Calculated properties

PBEsol on r2SCAN+rVV10 geometries predicts that a (111) SrTiO<sub>3</sub>/CaTiO<sub>3</sub> perovskite SL (period of 3 + 1 cation planes, relaxed to zero stress, space group P1, axes a<sub>pc</sub> ≤ b<sub>pc</sub> ≤ c<sub>pc</sub>) (remark: not checked against measurements) has a mean Born effective charge of Ti along a of 6.90 e, a mean Born effective charge of Ti along b of 6.89 e, a mean Born effective charge of Ti along c of 6.92 e, a mean Born effective charge of O along a of -3.14 e, a mean Born effective charge of O along b of -3.14 e and a mean Born effective charge of O along c of -3.15 e.

PBEsol on r2SCAN+rVV10 geometries predicts that anatase-phase TiO<sub>2</sub> with 1 Y substituted for Ti and 1 H inserted interstitially in a cell of 8 formula units (stress-free P1 structure, lowest-energy arrangement identified, parent anatase axes, a ≤ b) (remark: not checked against measurements) has a mean Born effective charge of Ti along a of 6.01 e, a mean Born effective charge of Ti along b of 6.26 e, a mean Born effective charge of Ti along c of 5.44 e, a mean Born effective charge of Y along a of 3.71 e, a mean Born effective charge of Y along b of 4.24 e and a mean Born effective charge of Y along c of 4.24 e.

PBEsol on r2SCAN+rVV10 geometries predicts that anatase TiO2 with 2 Ge for Ti in 8 formula units (one quasi-random cell, stress-free, space group C2/m, the ideal anatase cell's axes a ≤ b) (remark: not checked against measurements) has a mean Born effective charge of Ti along a of 6.02 e, a mean Born effective charge of Ti along b of 6.08 e, a mean Born effective charge of Ti along c of 5.45 e, a mean Born effective charge of Ge along a of 4.94 e, a mean Born effective charge of Ge along b of 4.97 e and a mean Born effective charge of Ge along c of 4.65 e.

PBEsol on r2SCAN+rVV10 geometries predicts that a perovskite cell of 8 BaTiO<sub>3</sub> units with 2 of its barium atoms replaced by calcium (single SQS realization in space group P4mm, no external stress, a ≤ b ≤ c in the pseudocubic frame) (remark: not checked against measurements) has a mean Born effective charge of Ti along a of 6.91 e, a mean Born effective charge of Ti along b of 6.91 e, a mean Born effective charge of Ti along c of 5.56 e, a mean Born effective charge of O along a of -3.20 e, a mean Born effective charge of O along b of -3.20 e and a mean Born effective charge of O along c of -2.78 e.